Computed values

La4Be5B11O27F [P1] was studied in r2SCAN+rVV10, where its energy of formation equals -3.07 eV/atom. As measured, V2O5 (orthorhombic, Pmmn) has a formation enthalpy of -1558 kJ/mol (298 K). V2O5 [#62] was studied in r2SCAN+rVV10, where its energy of formation equals -2.48 eV/atom. Measurements on DyBi (Fm-3m) find a formation enthalpy of -45 kcal/mol (NaCl type). rock-salt DyBi was studied in DFT (r2SCAN), where its energy of formation equals -1.11 eV/atom. CuHg2InTe4 [#121] was studied in hybrid DFT (HSE06), where its energy of formation equals -0.35 eV/atom. Within r2SCANh, BaTaNbO6 [#147] is found to have an energy of formation of -3.20 eV/atom. Y5PdAu4Ga30 [P4/m] was studied in DFT (r2SCAN), where its energy of formation equals -0.36 eV/atom. Mg4VO5 [#166] was studied in r2SCAN+U, where its energy of formation equals -2.87 eV/atom. SrTcO3 [#74] was studied in DFT (r2SCAN), where its energy of formation equals -2.43 eV/atom. Within DFT (r2SCAN), Be2Ge [#225] is found to have an energy of formation of 0.23 eV/atom. Ba4Ir6O19 [#197] was studied in DFT (r2SCAN), where its energy of formation equals -1.57 eV/atom. Within DFT (r2SCAN), Sc7TiNb2N10 [#166] is found to have an energy of formation of -2.04 eV/atom. Ta3W2B [Cmcm] was studied in DFT (r2SCAN), where its energy of formation equals -0.34 eV/atom. MnGe2O6 [#136] was studied in DFT (r2SCAN), where its energy of formation equals -1.88 eV/atom. SrAlGeO3(BO3) [#147] was studied in DFT (r2SCAN), where its energy of formation equals -2.73 eV/atom. Li6GeSbSeS [#107] was studied in vdW-DF3-opt2, where its energy of formation equals -0.89 eV/atom. Cs3TlCu4Ge4Se12 [#103] was studied in hybrid DFT (HSE06), where its energy of formation equals -0.59 eV/atom. Within optB86b-vdW, LaAuBi2 [#129] is found to have an energy of formation of -0.68 eV/atom. Within r2SCAN+U, Bi2FeInO6 [#14] is found to have an energy of formation of -1.55 eV/atom. Within DFT (r2SCAN), NiCu5Zn2 [#139] is found to have an energy of formation of -0.09 eV/atom. Within B3LYP, K2TlY2ScS6 [C2/m] is found to have an energy of formation of -2.00 eV/atom. GeMo2O6 [#136] was studied in r2SCAN+rVV10, where its energy of formation equals -2.04 eV/atom. Within DFT (r2SCAN), CaGdCoNi3 [#160] is found to have an energy of formation of -0.16 eV/atom. Within DFT (r2SCAN), Os2TiSi [#225] is found to have an energy of formation of -0.70 eV/atom. YZrB4 [#191] was studied in DFT (r2SCAN), where its energy of formation equals -0.85 eV/atom. Sc3Pt8Ga19 [#194] was studied in DFT (r2SCAN), where its energy of formation equals -0.71 eV/atom. Zn2In3VO9 [#63] was studied in hybrid DFT (HSE06), where its energy of formation equals -1.79 eV/atom. Within r2SCAN+rVV10, GaSbTe [#166] is found to have an energy of formation of -0.25 eV/atom. Within DFT (r2SCAN), HfZr2TiPt4 [#25] is found to have an energy of formation of -1.13 eV/atom. Within r2SCAN+rVV10, Mg4Sn3GeN8 [#6] is found to have an energy of formation of -0.60 eV/atom. Cu3VO4 [C2] (no spin) was studied in r2SCAN+U, where its energy of formation equals -1.34 eV/atom. Li6Mg2SnS6 [#148] was studied in DFT (r2SCAN), where its energy of formation equals -1.36 eV/atom. Mg9Ni8O18 [#150] was studied in r2SCAN+U, where its energy of formation equals -2.11 eV/atom.